Computed values

film of tetragonal Nd₂O₂Te(103) on cubic AlP(110)
functional: r2SCAN+rVV10
work of separation per unit area: 0.778 J m-2
shortest interatomic distance across the interface: 1.80 Å
interface dipole (ID): -1.17 eV

film of cubic TiN(100) on tetragonal Tb₂O₂Te(101), fit 2
functional: r2SCAN+rVV10
remark: this method failed a lab check: work of separation
work of separation per unit area: 0.853 J m-2

Y5ZrN6 in C2/m
functional: r2SCAN+rVV10 with HSE06's edges
n-type Schottky barrier height on GaN(10−10) (r2SCAN+rVV10 with HSE06 band edges): 0.80 eV
hole barrier height Φ_h of the Schottky contact to GaN(10−10), calculated with r2SCAN+rVV10 and HSE06 band-edge positions: 2.44 eV

InP(100)/MoSi₂ interface
functional: r²SCAN
γ_int: 1.49 J m-2

film of tetragonal TiAl₃(112) on CsCl-type TbZn(110)
functional: r2SCAN+rVV10
work of separation per unit area: 2.55 J m-2
shortest interatomic distance across the interface: 2.55 Å
contact potential difference: 0.546 eV

rock salt-type VC(001)/NiAl(110) interface
functional: r2SCAN+rVV10
interface separation energy: 2.14 J m-2
effective work of adhesion min(W_sep, 2γ_metal): 2.14 J m-2
contact angle (CA): 86.1 degrees
interfacial spacing d: 1.85 Å

cubic ScSb(100)/trigonal BaMg₂P₂(10-11) stack
functional: r2SCAN+rVV10 with HSE06 band edges
remark: this method failed a lab check: a barrier's change between two metals on one substrate
n-type Schottky barrier: 0.448 eV
p-type Schottky barrier: 1.31 eV

film of antifluorite Na₂O(110) on tetragonal ZnSiAs₂(110)
functional: r2SCAN+rVV10
work of separation per unit area: 1.68 J m-2
shortest interatomic distance across the interface: 1.68 Å
interface dipole (ID): -3.40 eV

film of monoclinic CuAl(10-1) on rhombohedral AlF₃(0001)
functional: r2SCAN+rVV10
remark: this method failed a lab check: work of separation
work of separation per unit area: 0.946 J m-2

film of body-centered tetragonal In(110) on tetragonal Mn₃Ga(100)
functional: r2SCAN+rVV10
work of separation per unit area: 1.81 J m-2
shortest interatomic distance across the interface: 2.72 Å
contact potential difference: -0.447 eV

film of tetragonal Cu₂CdSiTe₄(103) on cubic Si(100), fit 2
functional: r2SCAN+rVV10
shortest interatomic distance across the interface: 2.20 Å
interface dipole (ID): -0.464 eV

film of fcc Ag(100) on tetragonal NdOBr(001)
functional: r2SCAN+rVV10
remark: this method failed a lab check: work of separation
work of separation per unit area: 0.383 J m-2